Computed values

PBEsol predicts that CuGaSn (#69) has a lowest optical phonon at the zone centre (negative if imaginary) of 73.93 cm⁻¹.